{"compound": "2H-WSe2", "method": "rev-vdW-DF2", "theoretical band gap E_g [eV]": 0.9, "lab value": "band gap = 1.2 eV (layer-type)"}
{"compound": "Sc3In3GaN7", "space_group": "R3m", "system": "+2.25% biaxial strain in the (0001) plane, other dimensions held", "method": "SCAN", "theoretical band gap E_g [eV]": 1.1}